First-principles data

| compound | symmetry | system | theory | remark | result |
|---|---|---|---|---|---|
| RuZrGe2Si2 | #5 | [010] axis strained uniaxially by -1% | DFT (PBEsol) | - | strain-induced change in total energy 0.584 meV per atom; uniaxial stress (tension positive) -1.317 GPa |
| Ba3ZrTi2O9 | Pmm2 | +2% uniaxial strain along [001], other dimensions held | rigid-ion Morse (force field) | doubtful | strain-induced change in total energy 4.411 meV per atom; uniaxial stress (tension positive) 5.052 GPa |
| 4H-SiC | P63mc | -1% biaxial strain in the (11-20) plane | GFN1-xTB (tight binding) | - | strain-induced change in total energy 3.254 meV per atom; average in-plane stress (σxx + σyy)/2 (tensile > 0) -4.660 GPa |
| Ge2SiN4 | I-42d | -3.6% biaxial strain in the (001) plane | PET-OMat-S (machine-learned potential) | - | strain-induced change in total energy 25.10 meV per atom; average in-plane stress (σxx + σyy)/2 (tensile > 0) -9.569 GPa |